Computed values

crystal & symmetry & method & bulk modulus B$_{0}$ [GPa] & expt. \\
\hline
zinc-blende BP & - & DFT (LDA) & 175 & bulk modulus 173 GPa \\
Zr3Ge3N8 & R-3m & DFT-PBEsol & 206 & - \\